Simulation summary

Crystal  Case  Functional  Hirshfeld spin population on the hexafluoroacetylacetonato ligand
gaseous SiH3(hfac)⁻  doublet, anion of: (hexafluoroacetylacetonato)silane  ωB97X-D3(BJ)  0.97